Simulation summary

Crystal & Symmetry & Case & Method & Remark & E_surf [J/m^2] \\
\hline
Mg₂Zn₃S₅(112̄0) slab & #160 & 3.9 Å thick film & DFT (r2SCAN) & doubtful: it includes the strain energy of another functional's geometry & 0.48 \\
TiNbRu₄Al₂(101̄0) slab & #166 & 5.0 Å thick film & PET-OMat-S (machine-learned potential) & - & 2.62 \\
MgNi₂O₃(101̄0) slab & #164 & 5.1 Å thick film & rigid-ion Morse (force field) & - & 2.82 \\
ZrCuSi₂(100) slab & #129 & 5.5 Å thick film & DFT-PBEsol & - & 2.14 \\
Zn₂SSe(112̄0) slab & #160 & 5.8 Å thick film & CHGNet 0.3.0 (machine-learned potential) & - & 0.30 \\
PtNiGe₂(010) slab & #11 & 7.3 Å thick film & r²SCAN+rVV10 & doubtful: it includes the strain energy of another functional's geometry & 1.67 \\
MgCdSSe(112̄0) slab & #156 & 6.3 Å thick film & DFT (r2SCAN) & - & 0.49 \\
Au₃AgIn(112̄0) slab & #156 & 4.6 Å thick film & DFT (r2SCAN) & doubtful: it includes the strain energy of another functional's geometry & 0.79 \\
FeB-type lanthanum monosilicide(010) slab & #62 & 5.9 Å thick film & DFT-PBE & doubtful: it includes the strain energy of another functional's geometry & 0.88 \\
SnGeN₂(010) slab & #46 & 7.8 Å thick film & DFT-PBE & - & 0.93 \\
Sr₂HfSiO₆(110) slab & #225 & 8.2 Å thick film & DFT-PBEsol & - & 2.44 \\
W₂MoSi₆(001) slab & #21 & 13.2 Å thick film & revPBE & doubtful: it includes the strain energy of another functional's geometry & 1.87 \\
Ni2GaAs & Pmn21 & (100) surface, 10.4 Å film & PET-OMat-S (machine-learned potential) & - & 1.21 \\
SrZrO3 & Pnma & (100) surface, 5.8 Å film & optB88-vdW & doubtful: it includes the strain energy of another functional's geometry & 1.41 \\
hexagonal lanthanum chloride(0001) slab & - & 4.3 Å thick film & r²SCAN+D4 & doubtful: it includes the strain energy of another functional's geometry & 0.25 \\
alpha-quartz GeO2 & P3221 & (0001) surface, 5.8 Å film & rigid-ion Morse (force field) & - & 2.29 \\